DD-PBE0 on HSE06 geometries gives a P-for-Si substitution (P_Si) in quartz (silica) (P3221) (charge 0, spin 1/2, about C2 symmetry, nucleus: P with 4 O at 1.59 to 1.67 Å, part of the defect and with the most spin) (remark: this charge is never the stable one; the isotropic part lacks core polarization) an isotropic ³¹P hyperfine coupling constant of 3209 MHz and a ³¹P anisotropic hyperfine coupling constant b (A∥ = a + 2b) of 146 MHz.
r²SCAN on HSE06 geometries gives a missing P atom (V_P) in 3C-gallium phosphide (charge +2, spin 1/2, about C3v symmetry, nucleus: P with 4 Ga at 2.35 to 2.36 Å, 5.77 Å from the atom with the most spin, mean of 3 alike) (remark: this charge is never the stable one; the isotropic part lacks core polarization) an isotropic ³¹P hyperfine coupling constant of 9.88 MHz and a ³¹P anisotropic hyperfine coupling constant b (A∥ = a + 2b) of 2.96 MHz.
PBEsol on HSE06 geometries predicts that a missing In atom (V_In) in zinc blende indium phosphide (charge -2, spin 1/2, about C3v symmetry, nucleus: P with 3 In at 2.56 Å, with the most spin) (remark: the isotropic part lacks core polarization; in a test radical the isotropic part was over 25% off the all-electron value) has an isotropic ³¹P hyperfine coupling constant of 253 MHz and a ³¹P anisotropic hyperfine coupling constant b (A∥ = a + 2b) of 179 MHz.
PBEsol on HSE06 geometries gives a P-for-O substitution (P_O) in periclase (magnesium oxide) (charge 0, spin 1/2, about D3d symmetry, nucleus: P with 6 Mg at 2.31 Å, part of the defect and with the most spin) (remark: the isotropic part lacks core polarization; in a test radical the isotropic part was over 25% off the all-electron value) an isotropic ³¹P hyperfine coupling constant of 52.3 MHz and a ³¹P anisotropic hyperfine coupling constant b (A∥ = a + 2b) of 232 MHz.